At the DFT (PBEsol) level, the (1 1 0) Ni₅CoRh₄ surface (C2/m, monoclinic) (10.5 Å film) shows a density of states within about 0.2 eV of the Fermi level of 1.685 states/eV per atom, a spin polarisation near the Fermi level of -18.38 % and a largest spin moment on one atom of 1.873 μB.

According to DFT (PBEsol), the (112̄0) Ti₄C₂SSe surface (P6̄m2, hexagonal) (6.4 Å film) has a density of states within about 0.2 eV of the Fermi level of 0.595 states/eV per atom.

At the r2SCAN+rVV10+SOC level, the (101̄0) GaPdLa surface (P6̄2m, hexagonal) (12.4 Å film) shows a density of states within about 0.2 eV of the Fermi level of 0.678 states/eV per atom.

According to r2SCAN+rVV10, a free-standing 2D crystal of SbVS₄ (P2/m, monoclinic) (1 layer) (remark: doubtful) has a density of states within about 0.2 eV of the Fermi level of 0.341 states/eV per atom.